First-principles data

r2SCAN meta-GGA run on Cr (space group Pm-3n), Zr substituting for Cr (12-fold site), 1 in 32 finished: D(E) averaged from about 0.4 eV below to about 0.4 eV above E_F = 0.809 states/eV per atom
v2-sregTM run on Ba2Zn7Al (space group P-4m2), Au-for-Zn substitution (site 4 of 5), 14.3% Au finished: D(E) averaged from about 0.4 eV below to about 0.4 eV above E_F = 0.595 states/eV per atom
rev-vdW-DF2 run on Pd12Ag3Ge (space group P4/mmm) finished: D(E) averaged from about 0.4 eV below to about 0.4 eV above E_F = 0.913 states/eV per atom
HSEsol run on Ta15W (space group Pm-3m), Zr-for-Ta substitution (site 1 of 4), 1 in 30 finished: D(E) averaged from about 0.4 eV below to about 0.4 eV above E_F = 1.035 states/eV per atom